an O vacancy with added 2 F near the interface of SiO2 on the polar faces of 4H-SiC (model 3) (0.8 Å from interface 1 on the amorphous SiO₂ side, Si-face (0001) 4H-SiC/SiO₂ interface) was studied in HSE06 (remark: one site in one model; not checked against measurements), where its binding energy (positive if bound) relative to 2 free F atoms (charge 0 before and after) equals 9.81 eV, its binding energy (positive if bound) relative to 2 free F atoms (Fermi level at the VBM of 4H-SiC) equals 9.81 eV, its binding energy (positive if bound) relative to 2 free F atoms (Fermi level at mid-gap of 4H-SiC) equals 9.81 eV and its binding energy (positive if bound) relative to 2 free F atoms (Fermi level at the CBM of 4H-SiC) equals 9.81 eV.